{"compound": "TiSnSr2O6", "space_group": "Amm2", "method": "PBE+rVV10L", "remark": "doubtful: it includes the strain energy of another functional's geometry", "formation enthalpy [eV atom⁻¹]": -2.76}
{"compound": "InGaNAs", "space_group": "P3m1", "method": "optB88-vdW", "formation enthalpy [eV atom⁻¹]": -0.12}